Calculated properties

Q: What does PBE0-D3(BJ)//ωB97X-D3(BJ) give for the gas-phase reaction HfI4 + C6H5OH → Hf(OC6H5)I3 + HI (second reactant: a molecular model of a phenolic hydroxyl; surface modeled: an oxidised carbon mask, or a resist) (remark: not checked against measurements)?
A: The reaction enthalpy at 298 K is -10.5 kJ/mol.